Calculated properties

| Compound | Space group | System | Theory | Remark | Result |
|---|---|---|---|---|---|
| rutile SnO<sub>2</sub> | - | H<sub>i</sub>–Sb<sub>Sn</sub> complex | HSE06 | - | net spin moment (charge +2) 0 μB |
| monoclinic ZrO<sub>2</sub> | - | H<sub>i</sub>–Nb<sub>Zr</sub> complex | HSE06 | - | net spin moment (charge +2) 0 μB; net spin moment (charge +1) 1 μB; net spin moment (charge 0) 0 μB; net spin moment (charge -1) 1 μB; net spin moment (charge -2) 2 μB |
| sapphire (Al<sub>2</sub>O<sub>3</sub>) | - | V<sub>Al</sub>–Mg<sub>Al</sub> complex | HSE06 | Mg_Al–v_Al can rearrange into a lower defect | net spin moment (charge -2) 2 μB; net spin moment (charge -3) 1 μB |
| α-quartz SiO2 | P3221 | C on O's site next to Hf on Si's site | HSE06 | C_O–Hf_Si(-1) has rearranged away from the named sites | net spin moment (charge -1) 1 μB |
| InGaZnO<sub>4</sub> | P2/m, No. 10 | V<sub>Zn</sub>–Sn<sub>In</sub> complex, an ordered alloy | HSE06 | the host may rearrange around Sn_In–v_Zn(+1); Sn_In–v_Zn can rearrange into a lower defect | net spin moment (charge +1) 0 μB |
| 4H-SiC | - | V<sub>C</sub>–As<sub>Si</sub> complex | HSE06 | - | net spin moment (charge +3) 0 μB; net spin moment (charge +2) 1 μB; net spin moment (charge +1) 0 μB; net spin moment (charge 0) 1 μB; net spin moment (charge -1) 0 μB |
| monoclinic HfO<sub>2</sub> | - | Li<sub>i</sub>–S<sub>O</sub> complex | HSE06 | some electrons of S_O–Li_i(0) may be the host's own; a level of S_O–Li_i may be missing | net spin moment (charge 0) 1 μB |
| hexagonal GaN | - | Si<sub>Ga</sub>–Mg<sub>Ga</sub> complex | HSE06 | - | net spin moment (charge 0) 0 μB |